Computed values

PtPdSe3S (P21) by rev-vdW-DF2 -> volume 22 Å³/atom
YSc2InN4 (I-4m2), with the lattice vectors of YSc2GaN4 by LAK -> calculated smallest direct gap 1.320 eV
Sc2O2Te (I4/mmm) by DFT-PBE -> formation energy -2.7 eV/atom
Ga5NP2As2 (R3m) by DFT (LDA) -> calculated band gap 0.0 eV
Ru3Co2Cu (Pm), uniaxial strain ε = -1% along [010] by DFT-PBE -> longest distance from Co to its first shell of neighbours 2.741 Å, mean transverse strain 0.295 %
MnBi2Se2Te2, sheet by WC -> electron effective mass 0.72 m_e
anti-NiAs-type niobium(III) nitride by PBEsol+SOC -> density of states within about 0.2 eV of the Fermi level 0.209 states/eV per atom, mean Fermi velocity 4.449 10⁵ m/s
hafnium(IV) silicate (Ima2), uniaxial strain ε = -1% along [100] by HSE06@PBE -> calculated smallest direct gap 6.053 eV